With r²SCAN, we obtain for orthorhombic Sc7Cu2Te2 (scandium copper telluride) (space group Imm2) an elastic shear modulus of 40 GPa and a Young's modulus of 101 GPa.
Calculations on trigonal RbAlW2O8 (rubidium aluminum tungsten oxide) (space group P-3m1) with r²SCAN+U yield an elastic shear modulus of 30 GPa and a Young's modulus of 72 GPa.
Calculations on monoclinic AgSb2Te3Cl (space group P21/m) with r²SCAN+rVV10 yield an elastic shear modulus of 14 GPa and a Young's modulus of 36 GPa.
With r²SCAN, we obtain for tetragonal intermetallic CaMg8Pd4 (space group I4/mmm) an elastic shear modulus of 29 GPa and a Young's modulus of 77 GPa.
Calculations on tetragonal intermetallic Pd2Ag2Al (space group I4/mmm) with r²SCAN yield an elastic shear modulus of 47 GPa and a Young's modulus of 127 GPa.
With r²SCAN+rVV10, we obtain for Pb3CdSe4 (space group R-3m) an elastic shear modulus of 25 GPa and a Young's modulus of 65 GPa.
With r²SCAN+rVV10, we obtain for LiMgGa2 (space group I4/mmm) an elastic shear modulus of 33 GPa and a Young's modulus of 82 GPa.
Calculations on orthorhombic intermetallic TaPd2 (space group Immm) with r²SCAN yield an elastic shear modulus of 78 GPa and a Young's modulus of 210 GPa.
Calculations on tetragonal AgHg2GaS4 (silver mercury gallium sulfide) (space group I-42m) with r²SCAN yield an elastic shear modulus of 17 GPa and a Young's modulus of 46 GPa.
Calculations on orthorhombic Sc11Ga20NbO48 (scandium gallium niobium oxide) (space group F222) with r²SCAN yield an elastic shear modulus of 87 GPa and a Young's modulus of 226 GPa.
With r²SCAN+rVV10, we obtain for monoclinic intermetallic Ag13Ga5 (space group Pm) an elastic shear modulus of 36 GPa and a Young's modulus of 97 GPa.
Calculations on tetragonal Zn2SiTe4 (space group I-42m) with r²SCAN+rVV10 yield an elastic shear modulus of 20 GPa and a Young's modulus of 52 GPa.